Calculated properties

Within HSE06, CuK2Rb3AsP (space group R-3m) (R-3m order with 0% unlike pairs) is found to have a volume per atom of 32.4 Å³ per atom. Within revTPSS, CrMn2Ni (space group Fm-3m) (remark: doubtful) is found to have a volume per atom of 11.5 Å³ per atom. Li2CaNb2O7 (space group I4/mmm) was studied in SevenNet-0 (machine-learned potential), where its formation enthalpy equals -2.61 eV atom⁻¹. Within r2SCAN, α-molybdenum diboride (space group P6/mmm) (+1% uniaxial strain along [1-100], other dimensions held) is found to have an average nearest-neighbor distance of 1.968 Å, a smallest first-neighbour distance of boron of 1.747 Å and a maximum first-shell bond length around boron of 1.757 Å. Sn4GeSi3 (space group P3m1) was studied in MACE-MPA-0 (machine-learned potential), where its formation enthalpy equals 0.14 eV atom⁻¹. Within MACE-MPA-0 (machine-learned potential), niobium disulphide (space group Pa-3) (remark: doubtful: it includes the strain energy of another functional's geometry) is found to have a total energy with respect to the P63/mmc structure of 398.2 meV atom⁻¹. NbAg2CuS3Te (space group Cm) (Cm order with 67% unlike pairs) was studied in PBEsol, where its volume per atom equals 24.8 Å³ per atom. Within LDA+SOC, Si5GeC4 (space group Imm2) is found to have a computed VBM–CBM gap of 0.00 eV.